Computed values

a free-standing (-111) film of 3 cation layers cut from monoclinic (P21/c) HfO2, with 4 × (O replaced by 2 F) on each face per 44 Å² cell
functional: r²SCAN+rVV10
remark: the same calculation in HSE06 missed its lab check; the k-mesh can miss a band edge
mean bulk-based ionization potential (IP) of the top and bottom surfaces: 9.86 eV

Pca2_1 Hf0.5Zr0.5O2 (111) slab in vacuum (5 cation layers), polarization along c, alternating Hf and Zr planes, 1 F⁻ adsorbed on the positive surface and as many H⁺ on the negative surface per 45 Å² cell
functional: one-shot HSE06 on r²SCAN+rVV10 orbitals and geometries
remark: not checked against measurements; sensitive to the arrangement of H; the k-mesh can miss a band edge
IP of the P+ surface: 8.12 eV
IP (P⁻ surface): 6.92 eV
depth of the conduction band minimum below the vacuum level of the positive polar face: 2.60 eV
electron affinity (EA) on the face with negative polarisation charge: 1.41 eV
calculated energy band gap (counting any surface states): 5.5 eV

freestanding (100)-oriented tetragonal ZrO2 (P42/nmc) thin film with a thickness of 8 cation layers, planes indexed in a 3.6 Å × 3.6 Å × 5.2 Å cell, no surface passivation, after in-plane cell relaxation, using pre-relaxation areas
functional: r²SCAN+rVV10
remark: not checked against measurements; the film left that phase as it relaxed, and what it became depends on the search; the k-mesh can miss a band edge
VBM depth below the mean vacuum level of the two faces: 6.86 eV
mean of the top- and bottom-surface EAs: 2.46 eV
calculated energy band gap (counting any surface states): 4.4 eV